Q: What does PBEsol give for Cl substituting for Te (next to 1 Cd, 1 Pb and 4 Sn) in Pb2CdSnTe4 in P4mm (1 in 16)?
A: The density of states within about 0.4 eV of the Fermi energy is 0.141 states/eV per atom.

Q: What does r²SCAN give for the V<sub>Y</sub><sup>0</sup> defect (site 1 of 2) in Y<sub>3</sub>Ag<sub>2</sub>Si<sub>4</sub> in C2/m (27-site supercell)?
A: The density of states within about 0.4 eV of the Fermi energy is 0.344 states/eV per atom.

Q: What does HSE06 give for the Ni<sub>Al</sub> defect in Zr<sub>2</sub>FeAl<sub>3</sub> in P6<sub>3</sub>/mmc (1 out of 18) (remark: not the ground state)?
A: The density of states within about 0.4 eV of the Fermi energy is 0.462 states/eV per atom, the electron spin polarization in an energy window around E<sub>F</sub> is 17.40 %, the total spin moment per cell is 9.018 μ_B and the max. atomic spin moment m<sub>s</sub> is 2.793 μ_B.

Task: estimate the r²SCAN+rVV10 result for CoPt<sub>4</sub>Ni<sub>4</sub> in I4/mmm.
Answer: density of states within about 0.4 eV of the Fermi energy 1.016 states/eV per atom, electron spin polarization in an energy window around E<sub>F</sub> -57.77 % and max. atomic spin moment m<sub>s</sub> 2.152 μ_B

Q: What does HSE06 give for the Cu<sub>Pd</sub> defect (next to 4 Mn and 8 Pt) in MnPt<sub>4</sub>Pd<sub>3</sub> in C2/m (1 out of 12)?
A: The density of states within about 0.4 eV of the Fermi energy is 0.595 states/eV per atom, the electron spin polarization in an energy window around E<sub>F</sub> is -25.94 %, the total spin moment per cell is 26.34 μ_B and the max. atomic spin moment m<sub>s</sub> is 4.282 μ_B.

Task: estimate the PBEsol result for NbPdSi in Pnma.
Answer: density of states within about 0.4 eV of the Fermi energy 0.571 states/eV per atom

Q: What does r²SCAN+SOC give for Sr<sub>2</sub>Cu<sub>3</sub>O<sub>5</sub> in Cmmm?
A: The density of states within about 0.4 eV of the Fermi energy is 0.254 states/eV per atom.

Task: estimate the r²SCAN result for the Al<sub>Zn</sub> defect (site 1 of 2) in CrZn<sub>6</sub> in I4/mmm (1 out of 24).
Answer: density of states within about 0.4 eV of the Fermi energy 0.325 states/eV per atom, electron spin polarization in an energy window around E<sub>F</sub> -3.89 %, total spin moment per cell 0.427 μ_B and max. atomic spin moment m<sub>s</sub> 2.932 μ_B

Q: What does HISS give for the V<sub>Ti</sub><sup>0</sup> defect (next to 4 Ni, 6 Si and 2 Ti) in HfTi<sub>3</sub>Ni<sub>3</sub>Si<sub>5</sub> in Pm (24-site supercell)?
A: The density of states within about 0.4 eV of the Fermi energy is 0.397 states/eV per atom.

Q: What does rSCAN give for the N<sub>i</sub><sup>0</sup> defect in ZrTiCSe in P-6m2 (32-site supercell)?
A: The density of states within about 0.4 eV of the Fermi energy is 0.304 states/eV per atom.

Q: What does OFR2 give for the Pd<sub>i</sub><sup>0</sup> defect in Ir<sub>2</sub>PdZn<sub>4</sub> in I4/mmm (28-site supercell)?
A: The density of states within about 0.4 eV of the Fermi energy is 0.285 states/eV per atom.

Task: estimate the LDA result for Mn substituting for Cr (site 2 of 2) in CrTiTaC3 in Cm (1 in 4) (remark: doubtful: the cells may differ in a second way, such as a distortion that only some of them made, so their differences needn't come from the stated change).
Answer: density of states within about 0.4 eV of the Fermi energy 0.329 states/eV per atom, electron spin polarization in an energy window around E<sub>F</sub> 4.45 %, total spin moment per cell 3.085 μ_B and max. atomic spin moment m<sub>s</sub> 2.008 μ_B

Q: What does vdW-DF give for the V<sub>Pt</sub><sup>0</sup> defect (site 2 of 4) in Hf<sub>2</sub>TaPt<sub>9</sub> in P4/mmm (24-site supercell)?
A: The density of states within about 0.4 eV of the Fermi energy is 0.633 states/eV per atom.

Q: What does PBEsol give for La<sub>9</sub>In<sub>3</sub>O<sub>2</sub> in P-3m1?
A: The density of states within about 0.4 eV of the Fermi energy is 0.997 states/eV per atom.

Q: What does LDA give for the Zn<sub>Si</sub> defect in Heusler Co<sub>2</sub>FeSi (1 out of 8)?
A: The density of states within about 0.4 eV of the Fermi energy is 1.147 states/eV per atom, the electron spin polarization in an energy window around E<sub>F</sub> is -62.86 %, the total spin moment per cell is 39.43 μ_B and the max. atomic spin moment m<sub>s</sub> is 2.626 μ_B.

Task: estimate the LDA result for the La<sub>Ti</sub> defect in CsCl-type TiRu (La doping level: 25%).
Answer: density of states within about 0.4 eV of the Fermi energy 0.600 states/eV per atom

Q: What does rVV10 give for PtSTe in Pm?
A: The density of states within about 0.4 eV of the Fermi energy is 0.373 states/eV per atom.

Q: What does r²SCAN+D3(BJ)-ATM+SOC give for the Pd<sub>Ir</sub> defect in Ir<sub>2</sub>CuZn<sub>5</sub> in I4/mmm (1 out of 8)?
A: The density of states within about 0.4 eV of the Fermi energy is 0.334 states/eV per atom.

Task: estimate the r²SCAN result for SnGe11 in C222.
Answer: density of states within about 0.4 eV of the Fermi energy 0.030 states/eV per atom

Q: What does LDA give for the B<sub>i</sub><sup>0</sup> defect in MoV<sub>3</sub>Se<sub>8</sub> in Pm (24-site supercell)?
A: The density of states within about 0.4 eV of the Fermi energy is 0.532 states/eV per atom, the total spin moment per cell is 0.002 μ_B and the max. atomic spin moment m<sub>s</sub> is 0.004 μ_B.

Q: What does HISS give for Pt<sub>6</sub>Ag<sub>2</sub>Zn in Fmmm?
A: The density of states within about 0.4 eV of the Fermi energy is 0.488 states/eV per atom.

Q: What does r²SCAN give for Ta<sub>4</sub>NbCN<sub>4</sub> in P3m1?
A: The density of states within about 0.4 eV of the Fermi energy is 0.303 states/eV per atom.

Task: estimate the v2-sregTM result for the Ni<sub>Ir</sub> defect in La<sub>2</sub>IrPd in Fm-3m (1 out of 8).
Answer: density of states within about 0.4 eV of the Fermi energy 0.646 states/eV per atom

Task: estimate the PBEsol result for the S<sub>Se</sub><sup>0</sup> defect in Ba<sub>2</sub>TaS<sub>2</sub>Se<sub>2</sub> in I4/mmm (35-site supercell).
Answer: density of states within about 0.4 eV of the Fermi energy 0.372 states/eV per atom